DFT results

Within r²SCAN, Ruddlesden-Popper TiSr2O4(100) surface (3.9 Å thick film) is found to have an electron affinity χ of 0.9 eV.

The (010) face of scandium bismuth sulfide (ScBi3S6) (P2_1/m) (7.7 Å thick film) was studied in BLYP, where its electron affinity χ equals 3.9 eV.

The (11-20) surface of Ba2CdZnO2S2 (P3m1) (10.2 Å film) was studied in PBEsol+D3(BJ), where its electron affinity χ equals 1.7 eV.

Al2InNP2(100) surface (Imm2) (3.8 Å thick film) was studied in vdW-DF2, where its electron affinity χ equals 3.3 eV.

The (11-20) face of lithium sulfide (Li2S) (P6_3/mmc) (3.9 Å thick film) was studied in HSE06@PBE, where its electron affinity χ equals 1.5 eV.

GeSi5(010) surface (P2_1/m) (3.9 Å film with H-terminated surfaces) was studied in LDA, where its electron affinity χ equals 3.1 eV.

The (11-20) surface of CuInS2 (R3m) (7.8 Å film) was studied in r2SCAN+D4, where its electron affinity χ equals 4.4 eV. Experimentally, CuInS2 (chalcopyrite, I-42d) has an electron affinity of 4.04 eV.

Within LDA, alpha-PbO2(010) surface (Pbcn) (8.9 Å thick film) is found to have an electron affinity χ of 7.1 eV.

Within GGA-PBEsol, Al3InAsSb3(010) surface (Cm) (4.3 Å thick film) is found to have an electron affinity χ of 3.8 eV.

Within HSE, Ag2ClBr(110) surface (I-42d) (10.6 Å thick film) is found to have an electron affinity χ of 4.5 eV.

A sheet of MnS2O6F2 (P-3) (1 layer) was studied in rVV10, where its electron affinity χ equals 3.8 eV.

The (010) face of Fr-Pb-Bi compound FrPbBi (Imm2) (7.2 Å thick film) was studied in optPBE-vdW, where its electron affinity χ equals 2.8 eV.

Within r²SCAN, a two-dimensional (2D) nanosheet of MoO2Cl2 (Cc) (number of layers: 1) is found to have an electron affinity χ of 5.9 eV.

A sheet of ZrSeTe (P21/m) (1 layer) was studied in r2SCAN+D3(BJ), where its electron affinity χ equals 5.0 eV.

Within r2SCAN+SOC, the (100) face of barium copper cadmium sulfide (Ba2Cu2Cd2S5) (C2/m) (13.2 Å thick film) is found to have an electron affinity χ of 2.3 eV.

Within r2SCAN+rVV10, the (100) face of calcium nitride (Ca3N2) (C2/m) (4.9 Å thick film) is found to have an electron affinity χ of 2.4 eV.

The (11-20) face of strontium titanium fluoride (SrTiF6) (R-3m) (14.3 Å thick film) was studied in SOGGA, where its electron affinity χ equals 4.6 eV.

The (10-10) surface of AuRhO2 (P63/mmc) (5.3 Å film) was studied in HSE, where its electron affinity χ equals 4.3 eV.

A two-dimensional (2D) nanosheet of magnesium manganese chloride (Mg2MnCl6) (C2/m) (2-layer) was studied in r2SCAN+rVV10, where its electron affinity χ equals 3.8 eV.

Within HSE, monoclinic ScOF(010) surface (7.7 Å thick film) is found to have an electron affinity χ of 1.2 eV.

The (110) face of strontium palladium telluride (SrPdTe) (I4_1md) (4.7 Å thick film) was studied in SCAN+rVV10, where its electron affinity χ equals 3.3 eV.

Within HSE12, AuAsTe(001) surface (C2/m) (6.6 Å thick film) (remark: doubtful: this k-mesh is coarse for a metal) is found to have an electron affinity χ of 4.2 eV.

Within LDA, a sheet of Pt4S2Se3Te3 (Cm) (1 layer) (remark: doubtful) is found to have an electron affinity χ of 4.3 eV.

Within r²SCAN, the (10-10) face of magnesium copper phosphide (MgCuP) (P6_3mc) (6.8 Å thick film) is found to have an electron affinity χ of 4.2 eV.

Within HSE, the (001) face of mercury phosphide (HgP2) (P4_32_12) (4.9 Å thick film) is found to have an electron affinity χ of 3.3 eV.

Sc3NO3(010) surface (P2_1/m) (6.3 Å thick film) was studied in HSE, where its electron affinity χ equals 1.9 eV.

Within GGA-PBEsol, Cd3Mg2S4Te(11-20) surface (R3m) (6.3 Å thick film) is found to have an electron affinity χ of 3.9 eV.

Within r2SCAN+rVV10, SrTeO4(010) surface (P2/c) (18.1 Å thick film) is found to have an electron affinity χ of 3.3 eV.

Within HSE, the (11-20) face of mercury arsenide (HgAs2) (P-3m1) (7.4 Å thick film) is found to have an electron affinity χ of 3.8 eV.

Within HSE, the (100) face of indium gallium aluminum nitride (In2Ga2AlN5) (C2) (7.4 Å thick film) is found to have an electron affinity χ of 3.3 eV.

The (11-20) face of rubidium thallium sulfide (RbTlS) (P3m1) (8.6 Å thick film) was studied in HISS, where its electron affinity χ equals 1.6 eV.

Pb incorporated on the As sublattice (Pb_As) in a sheet of AsP3 (1 in every 12 substituted) was studied in TASK (remark: doubtful), where its electron affinity χ equals 5.1 eV.